Simulation summary

When 2H-tungsten(IV) selenide is calculated with B3LYP, the calculated band gap is 1.94 eV. In experiments on it, the band gap is 1.2 eV (2H, bulk, indirect).
We ran r²SCAN on Na2AgInF6 (Fm-3m) and found that its volume is 16.8 Å³ per atom.
When silver orthovanadate (Ag₃VO₄) (P1̄, no. 2) (+2% equibiaxial strain in (001)) is calculated with PBEsol (remark: doubtful: it relaxed to a cell whose proportions differ from the given one's by over 8%), the mean electron mass is 1.27 electron masses.
We ran MACE-MPA-0 (machine-learned potential) on RuCoB₂ (P2₁/m, no. 11) (remark: doubtful: it relaxed to a cell whose proportions differ from the given one's by over 8%) and found that its energy of formation is -0.27 eV per atom.
We ran LDA on Sn₃Bi₂ (Pn3̄m, no. 224) (0.5 GPa) (remark: doubtful: the k-mesh, or the interpolation on it, may be too coarse) and found that its density of states within about 0.2 eV of the Fermi level is 0.312 states/eV per atom.
We ran MACE-MPA-0 (machine-learned potential) on tetragonal dimolybdenum nitride (-2% equibiaxial strain in (001)) and found that its energy relative to the unstrained cell is 20.01 meV/atom and its mean in-plane stress, positive in tension is -14.38 GPa.
We ran PET-OMAD-S (machine-learned potential) on InGaAl₂N₄ (P4̄2m, no. 111) and found that its volume is 11.9 Å³ per atom.
We ran r²SCAN on In3AlN4 (Pm) (-0.75% biaxial strain in the (100) plane) and found that its hole mass (harmonic mean over directions) is 0.278 m_e, its energy relative to the unstrained cell is 1.642 meV/atom and its mean in-plane stress, positive in tension is -2.295 GPa.
When Ga2AlPAs2 (P3m1) (+1.5% biaxial strain in the (11-20) plane, other dimensions held) is calculated with AM05, the hole mass (harmonic mean over directions) is 0.130 m_e.
We ran PBEsol on a 2D sheet of germanium(II) telluride (GeTe) and found that its lattice constant a is 4.174 Å, its lattice constant b is 4.230 Å, its mean distance to the nearest neighbour is 2.698 Å, its height between the outermost atoms is 3.032 Å, its shortest distance from Ge to its first shell of neighbours is 2.698 Å and its longest distance from Ge to its first shell of neighbours is 3.120 Å.
We ran r²SCAN on BaSr₂Ti₃O₉ (P3̄m1, no. 164) (+1% equibiaxial strain in (0001)) and found that its calculated band gap is 2.14 eV.
When ordered Sn₀.₅Si₀.₅O₂ (P6₃mc, no. 186) is calculated with PBEsol, the energy of formation is -1.98 eV per atom.
When Ta5P6 (P63/mcm) is calculated with PET-OMAD-S (machine-learned potential), the shear modulus (Hill average) is 71.38 GPa, the Young's modulus (Hill average) is 174.8 GPa, the elastic constant C11 is 189.4 GPa, the elastic constant C12 is 66.11 GPa, the elastic constant C13 is 74.00 GPa and the elastic constant C33 is 149.6 GPa.
When hcp Zn (P63/mmc) (+2% uniaxial strain along [0001], other dimensions held) is calculated with PBEsol, the lowest optical phonon at the zone centre (negative if imaginary) is 70.80 cm⁻¹.
We ran PET-OMat-S (machine-learned potential) on TaWMo (Fmm2, no. 42) (uniaxially strained by +3% along [100]) and found that its energy relative to the unstrained cell is 12.70 meV/atom and its uniaxial stress, positive in tension is 8.105 GPa.
When Sc2GaAlO6 (R3) (+2.25% shear strain between [0001] and [1-100]) is calculated with HSE06, the calculated smallest direct gap is 6.475 eV.